First-principles data

Crystal  Space group  System  Theory  Remark  Energy of formation [eV]
Sc2Ni5Cu5  Pmmm  neutral Ni-site vacancy (next to 5 Cu and 3 Ni), 24-atom cell, μi = μi(pure element)  GGA-PBEsol  -  1.43
Ir2PtCuAl8  P422  neutral Ir-site vacancy (next to 8 Al and 2 Cu), 24-atom cell, μi = μi(pure element)  GGA-PBEsol  -  2.66
Zr2NbMoS8  Imm2  neutral S-site vacancy (site 1 of 4), 24-atom cell, μi = μi(pure element)  r²SCAN+rVV10  -  3.04
Nb2WAlC2  P3m1  neutral Nb-site vacancy (site 4 of 4), 48-atom cell, μi = μi(pure element)  HSE  doubtful: it includes the strain energy of another functional's geometry  4.77
IrPd3Al4  R3  neutral Al-site vacancy (next to 6 Al, 1 Ir and 6 Pd), 32-atom cell, μi = μi(pure element)  r²SCAN  -  2.71
FeCoPdNi  P4mm  neutral Co on the Pd site, 32-atom cell, μi = μi(pure element)  PET-OMat-S (machine-learned potential)  -  0.04
Sc4GeO8  C2/m  neutral Sc-site vacancy (4-fold site), 26-atom cell, μi = μi(pure element)  SevenNet-l3i5+D3(BJ) (machine-learned potential)  -  12.21
Cs2SnBr4I2  I4/mmm  neutral I on the Br site, 36-atom cell, μi = μi(pure element)  GGA-PBEsol  -  0.45
SrLaCuSe3  P-1  neutral Cu on the Se site (3-fold site), 36-atom cell, μi = μi(pure element)  MACE-MPA-0 (machine-learned potential)  -  3.44
Ga6N4PAs  P3m1  neutral Ga interstitial, 36-atom cell, from the pure elements  GGA-PBEsol  doubtful: the cell, or its vacuum, may be too small for this result  1.30
Nb10Si7  P-31m  neutral native Nb interstitial, Nb-rich case, periodic cell with 34 atoms  r²SCAN  -  3.11
CrTiZrN3  I4mm  neutral Cr-on-Zr antisite, 30-atom cell, from the pure elements  DFT-LDA  doubtful: it includes the strain energy of another functional's geometry  3.53
HfCoPtIn  R3m  neutral Hf on the Co site, 32-atom cell, μi = μi(pure element)  GGA-PBEsol  -  1.49
TiSi2C3  P3m1  neutral Si on the C site (next to 1 Si and 3 Ti), 54-atom cell, μi = μi(pure element)  DFT-LDA  doubtful: it includes the strain energy of another functional's geometry  3.18
Sn2Ge13Si  P3m1  neutral Si-on-Ge antisite (site 12 of 13), 48-atom cell, from the pure elements  r²SCAN  -  0.10
ordered MoS1.5Te0.5  P2/m  neutral native S interstitial, 24-atom cell, μi = μi(pure element)  MACE-MPA-0 (machine-learned potential)  doubtful: it includes the strain energy of another functional's geometry  1.12
Pd3Sb2S2  I213  neutral Sb vacancy, 28-atom cell, from the pure elements  rSCAN  doubtful: it includes the strain energy of another functional's geometry  0.51
CaAg4P2  Cmmm  neutral Ag-site vacancy (12-fold site), 35-atom cell, μi = μi(pure element)  HSE  doubtful: it includes the strain energy of another functional's geometry  0.33
Rb3KZn2Ge2  Pm  neutral Ge-site vacancy (site 2 of 2), 32-atom cell, μi = μi(pure element)  GGA-PBEsol  -  1.85
La8As3P3N  R-3m  neutral P-site vacancy, 30-atom cell, μi = μi(pure element)  r²SCAN+SOC  doubtful: it includes the strain energy of another functional's geometry  3.87
Sr2MoAlO6  Fm-3m  neutral O-site vacancy, 40-atom cell, μi = μi(pure element)  TM  doubtful: it includes the strain energy of another functional's geometry  5.68
GeSi5  P63mc  neutral Si vacancy (site 3 of 5), 48-atom cell, Ge-rich  r²SCAN  doubtful: the cell, or its vacuum, may be too small for this result  2.94
Ta4Cr3  P6/mmm  neutral Cr-site vacancy, Cr-rich case, periodic cell with 28 atoms  SevenNet-l3i5 (machine-learned potential)  -  2.53
TiCoSi  P4/nmm  neutral Co vacancy, 24-atom cell, from the pure elements  GGA-PBEsol  -  2.32
Nb3Pd  Pm-3n  neutral H at an interstitial site, Nb-rich case, periodic cell with 32 atoms  mBEEF  doubtful: it includes the strain energy of another functional's geometry  0.00
La5Cu4P4O4Cl2  I4/mmm  neutral Cl on the Cu site, 38-atom cell, μi = μi(pure element)  vdW-DF3-opt1  doubtful: it includes the strain energy of another functional's geometry  0.31
LiCu3MnSe4  P-43m  neutral Li-site vacancy, 36-atom cell, μi = μi(pure element)  r²SCAN  -  2.06
Mn2Fe4PdNi5  P2/m  neutral Fe-site vacancy (next to 2 Fe, 2 Mn and 8 Ni), 24-atom cell, μi = μi(pure element)  r²SCAN  doubtful: it relaxed to a cell whose proportions differ from the given one's by over 8%  1.36
MgZn7O8  C2  neutral Zn vacancy (site 2 of 4), 32-atom cell, from the pure elements  HSE  doubtful: it includes the strain energy of another functional's geometry  7.17
Pd6CuGa  P4/mmm  neutral Cu vacancy, 32-atom cell, from the pure elements  PET-OMAD-S (machine-learned potential)  -  1.47
La2Cu3Ga6  P31m  neutral Ga-site vacancy (3-fold site), 33-atom cell, μi = μi(pure element)  r²SCAN+SOC  doubtful: it includes the strain energy of another functional's geometry  1.91
Ca2Pt3AuGe4  P-4m2  neutral Ge-site vacancy (site 2 of 3), 30-atom cell, μi = μi(pure element)  GGA-PBEsol  -  1.39